First-principles data

crystal	space group	functional	remark	theoretical gap between occupied and unoccupied bands at the sampled k-points (may overestimate the band gap, reported as 0 below 0.1 eV) [eV]
Co₄SrO₇	C2/c, No. 15	PBE+U	-	1.18
Ir₂PrGdSi₂	P2₁/c, No. 14	PBE+U	4f levels left out	0.00
FeMnSr₃O₆	R3̄c, No. 167	PBE+U	-	1.66
V₂ScSbO₆	R3, No. 146	PBE+U	-	0.79